DFT results

B2GP-PLYP-D3(BJ)//ωB97X-D3(BJ) gives gaseous LuBr3 (name: lutetium tribromide) (remark: not checked against measurements) a vertical IP of 10.50 eV, an AIE of 10.00 eV, a vertical electron affinity (VEA) of 1.48 eV, an electron affinity (adiabatic) of 1.62 eV and a vertical detachment energy of the anion of 1.77 eV.
HSE06 ΔSCF on r2SCAN+rVV10 geometries predicts that an N atom (in C6H19AlN3; bonded to 2 C and Al; one of 2 alike) of reacted Al(NMe2)3 (turned into C6H19AlN3 (with H from the slab, on Si)) on H-terminated Si(100)-(2×1) (one H per dimer atom) (surface concentration Γ = 0.85 nm⁻²) (remark: not checked against measurements; other products may be lower) has a N 1s binding energy shift relative to N bonded to 2 C and Al in gas-phase Al(NMe2)3 of -1.12 eV.
HSE06 on r2SCAN geometries gives an O atom (neighbours Ga at 1.87 Å (which has 4 O), Ga at 1.92 Å (3 O), In at 2.09 Å (5 O); 2.3 Å from the defect) at an O vacancy (charge 0; the missing O was bonded to 1 In, 1 Ga and 1 Zn; nearest metals Ga at 1.4 Å, Zn at 1.6 Å, In at 2.4 Å, Ga at 3.1 Å and In at 3.4 Å) in amorphous mixed oxide of indium, gallium and zinc in the atomic proportions 1:3:2 (remark: such values missed their lab check; a learned potential made the glass) a NQCC C_Q for ¹⁷O of 6.31 MHz and a ηQ of 0.20.
r2SCAN+rVV10 gives 5-atom indium cluster on the (111) surface of aluminum (most stable structure located, not reacted with the substrate) (remark: this method missed its lab check; a larger cell may hold a lower, longer shape) an energy required to detach a single atom from the cluster onto the bare surface as an isolated adatom of 0.28 eV.
rev-vdW-DF2 gives hydrogen transfer from adsorbed Ta(NH2)F2 to the N-terminated ε-TaN(10-11) surface to form adsorbed Ta(NH)F2 (remark: this method puts whole depositions too far uphill) a reaction energy with each species adsorbed separately of -1.07 eV.
r2SCAN predicts that an O atom (bonded to 2 In and 2 Zn; to 2 In and 1 Zn without the defect; 2.41 Å from the defect) at interstitial H (charge -1; as a hydroxyl; nearest metals Zn at 2.5 Å, In at 2.5 Å, Zn at 2.6 Å, Zn at 2.6 Å and In at 2.7 Å) in amorphous mixed oxide of indium, gallium and zinc in the atomic proportions 1:1:4 (remark: not checked against measurements; a learned potential made the glass; it may ionize in a larger cell; metals trap two of the electrons, and in HSE06 such forms are almost never as stable as charge +1; includes a lasting rearrangement of the glass; without the cell's charged background, about 0.2 eV higher per unit of positive charge; with the core hole its sign may differ) has an initial-state O 1s core-level shift (CLS) from the mean O binding energy in the defect-free film of -0.18 eV and an initial-state O 1s core-level binding energy shift relative to the same atom in the defect-free structure of 0.55 eV.
r2SCAN-D4//PBE0-D3(BJ) gives the gas-phase reaction Ta(NtBu)(NEt2)3 + H2 → Ta(NtBu)H(NEt2)2 + HNEt2 (remark: not checked against measurements) an enthalpy of activation, ΔH‡, at T = 298 K for a single step, with separated reactants as the zero of enthalpy of 100.0 kJ mol⁻¹.
r2SCAN predicts that manganese diffusion by exchange with a vacancy in ruthenium monoaluminide [Pm-3m, cubic] (occupying the Ru lattice site, associated with a missing Ru atom) has a net atomic charge of Mn from Bader analysis, lowest-energy state of 0.14 e, a magnetic moment of Mn in the lowest-energy state of 3.55 μ_B, a defect relaxation volume in the ground state of 1.1 Å3, a d_min(Mn-Al) in the lowest-energy configuration of 2.65 Å and a d_min(Mn-Ru) in the lowest-energy configuration of 2.82 Å.